DFT results

1. dinickel boride (space group P1̄, No. 2): r²SCAN field gradient Vzz (B) 0.17 ×10²¹ V/m², field gradient's asymmetry (B) 0.90, quadrupole coupling size (B) 0.162 MHz, highest NQR line (B) 0.092 MHz
2. Li₃Mg₂S₆Sb (space group C2/m, No. 12): r²SCAN electron effective mass 0.89 m_e
3. Sc6Pd7Al16 (space group Fm-3m): r²SCAN shear modulus 68.6 GPa, Young's modulus 174 GPa, Poisson ratio 0.26, density 5.03 g/cm³, hydrostatic bulk modulus 123 GPa, universal anisotropy index 0.22
4. CuSmSn (space group P6₃/mmc, No. 194): r²SCAN resistivity times mean free path along worst axis 56.7 ×10⁻¹⁶ Ω m²
5. K3MnO4 (space group P213): r2SCAN+U nearest neighbours (Mn–O) 1.67 Å, nearest neighbours (K–O) 2.59 Å
6. BeCu₂Se₄Si (space group I4̄2m, No. 121): HSE theoretical least direct gap 1.75 eV, theoretical band gap with spin-orbit coupling 1.66 eV
7. GaPt₆Si (space group I4̄2m, No. 121): r²SCAN states at the Fermi level 0.54 per eV per atom
8. LiSrLa3FeO8 (space group Amm2): r2SCAN+U shifted to the HSE06 gap onset of direct absorption at 1 per μm 3.29 eV, theoretical onset above band gap 0.11 eV, onset of direct absorption at 10 per μm 3.71 eV, direct absorption at 589 nm 0.00 per μm, efficiency of an ideal solar cell 0.5 μm thick by direct absorption 1.8 %